Formula & Space group & System & Theory & Surface formation energy [J/m²] \\
\hline
Be$_{19}$S$_{19}$Si & P3 & (11$\bar{2}$0) face & r²SCAN & 0.85 \\
ordered Mg$_{0.5}$Zn$_{0.5}$Pd & I4/mmm & (1 0 0) face & r²SCAN & 1.42 \\
C$_8$N$_{30}$Si$_8$Zr$_{29}$ & P$\bar{3}$m1 & (0001) face & r²SCAN & 3.27 \\
SrZn5 & P6/mmm & (30-31) surface & r²SCAN & 0.94 \\
Hf$_3$NOs$_2$W & Fd$\bar{3}$m & (3 3 1) face & r²SCAN & 2.95 \\
GeZr$_2$ & I4/mcm & (1 0 1) face & r²SCAN & 1.96 \\
MgN$_2$Zr & I4$_1$/amd & (0 0 1) face & r²SCAN & 1.30 \\
ordered Ta$_{1.5}$Nb$_{0.5}$Ni & Cmmm & (0 2 1) face, no spin & r²SCAN & 2.92 \\